DFT results

| crystal | space group | system | theory | remark | result | expt. |
|---|---|---|---|---|---|---|
| NbHfSe4 | P2/m | sheet, 1-layer slab | PBE+D3(BJ) | - | mean NN distance 2.624 Å; vertical distance between the top and bottom atoms 3.289 Å; cell parameter a 3.568 Å; cell parameter along the b axis 6.210 Å | - |
| PdCoGeSi | P21 | (100)-oriented surface, 4.7 Å thick layer | DFT (PBEsol) | - | surface energy γ 1.10 J/m2 | - |
| NiFe2Ru | P4/mmm | - | r2SCAN meta-GGA | - | magnetic moment 2.08 μ_B/atom | - |
| PdAu | R-3m | (11-20) surface, 9.8 Å film | DFT-LDA | - | surface energy γ 1.82 J/m2 | - |
| AlScYN3 | P3m1 | (11-20)-oriented surface, 4.8 Å thick layer | r2SCAN meta-GGA | - | ionization potential 3.47 eV | - |
| FeB | - | (001) film, slab thickness of about 7 Å | DFT-LDA | - | magnetic moment 0.63 μ_B/atom | - |
| In2Ni3Sb2 | Cm | (010)-oriented surface, 10.2 Å thick layer | DFT (PBE) | - | WF 4.42 eV | - |
| Au3In2GaSb2 | Pmm2 | - | DFT (PBE) | - | density ρ 9.324 g/cm3; mean NN distance 2.722 Å; cell parameter a 4.866 Å; cell parameter along the b axis 8.195 Å; lattice parameter c 5.063 Å; average distance between In and its 4 nearest neighbours 2.857 Å | - |
| GaAl4P5 | Imm2 | neutral Al vacancy (site 1 of 2), 30-atom cell | PBEsol+D3 | doubtful: the moment doesn't fit the electron count, so bands are partly filled on this k-mesh | calculated maximum gap around the Fermi energy 1.018 eV; calculated highest occupied to lowest unoccupied eigenvalue gap 0.000 eV | - |
| Sn2TiSiO8 | P3m1 | - | rigid-ion Morse (force field) | - | volume 24.2 Å³/atom | - |
| PtNiSi2 | Pmn21 | (100) surface, 7.0 Å film | r2SCAN meta-GGA | doubtful: it includes the strain energy of another functional's geometry | surface energy γ 1.75 J/m2 | - |
| Al2Sc3N5 | C2/m | neutral aluminum vacancy (VAl), supercell of 30 atoms | r2SCAN meta-GGA | - | mean radial shift ⟨Δr⟩ of the defect's first neighbours (negative if inward) 0.168 Å; maximum atomic displacement in the host lattice 0.237 Å | - |
| Ga8Te4SeS3 | P3m1 | - | r²SCAN+D3(BJ) | doubtful: it includes the strain energy of another functional's geometry | alloy formation enthalpy from the P-6m2 parent compounds Ga2TeSe and Ga2TeS 1.326 meV atom⁻¹ | - |
| cubic BAs | F-43m | (110)-oriented surface, 15.3 Å thick layer | DFT (PBE) | - | ionization potential 5.09 eV | - |
| In2O3 | - | (0001) film, about 10 Å thick | DFT-LDA | - | electron affinity χ 5.64 eV | - |
| Os2Lu | P63/mmc | - | r2SCAN meta-GGA | - | volume 17.3 Å³/atom | - |
| Pd2GeSi | Pmc21 | (010)-oriented surface, 12.6 Å thick layer | DFT-LDA | - | WF 4.56 eV | - |
| MoWTaSi6 | Fmm2 | (100)-oriented surface, 4.6 Å thick layer | r2SCAN meta-GGA | - | mean NN distance 2.531 Å; film thickness measured between the outermost atomic centers 2.647 Å; shortest interatomic distance 2.473 Å | - |
| SbSeI | Pnma | neutral F interstitial, 24-atom cell, from the pure elements | SevenNet-0 (machine-learned potential) | doubtful: it includes the strain energy of another functional's geometry | ΔE_f -1.77 eV | - |
| Zn2PI | R3m | sheet, 2 layers | PBE+D3(BJ) | - | electron band mass 0.19 m_0 | - |
| FeSi-type RuSi | P213 | (001) surface, 4.7 Å film | r2SCAN meta-GGA | - | WF 4.54 eV | - |
| Al4GeO8 | C2/m | - | SevenNet-0 (machine-learned potential) | - | Voigt–Reuss–Hill shear modulus 88.22 GPa; Hill-averaged Young's modulus 224.5 GPa; ν (Hill average) 0.273; polycrystalline longitudinal elastic wave velocity v_l 8.547 km/s; transverse wave speed c_T in a polycrystalline solid 4.779 km/s; elastic-constant Debye temperature T_D 730.2 K | - |
| Co | Cmcm | - | DFT-LDA | - | average DOS within approximately ±0.4 eV of the Fermi level 1.095 states/eV per atom; spin polarisation of the electronic states near the Fermi level -40.92 %; largest on-site spin moment 1.568 μ_B | Co (P63/mmc): ordered moment = 1.72 μB (for Co, 0 K, neutron diffraction) |
| InRbTe2 | - | (101) film, t ≈ 8 Å, outermost Rb atoms replaced with Cs | DFT (PBEsol) | - | calculated E_g 1.31 eV | - |